CCSD(T)//ωB97X-D3(BJ) predicts that the insertion SiHCl$_{3}$(g) + GeH$_{2}$(g) → GeH$_{3}$SiCl$_{3}$(g) has a heat of reaction ΔH at 298 K of -177.8 kJ/mol. r2SCAN-D4//ωB97X-D3(BJ) predicts that the abstraction Nb(CH$_{3}$)$_{3}$Cl$_{2}$(g) + SiCl$_{3}$(g) → Nb(CH$_{3}$)$_{3}$Cl(g) + SiCl$_{4}$(g) (remark: the same calculation in ωB97M-V missed its lab check on transition metals' reaction enthalpies) has a heat of reaction ΔH at 298 K of -52.2 kJ/mol. PW6B95-D3(BJ)//ωB97X-D3(BJ) gives the gas-phase insertion Ni(tmeda)Cl2 + SiF2 → Ni(SiClF2)(tmeda)Cl (tmeda: tetramethylethylenediamine) (remark: the same calculation in ωB97M-V missed its lab check on transition metals' reaction enthalpies) a heat of reaction ΔH at 298 K of -134.5 kJ/mol. r2SCAN-D4//ωB97X-D3(BJ) gives the gas-phase protolysis W(CH3)6 + CH3OH → W(CH3O)(CH3)5 + CH4 (remark: the same calculation in ωB97M-V missed its lab check on transition metals' reaction enthalpies) a heat of reaction ΔH at 298 K of -165.2 kJ/mol.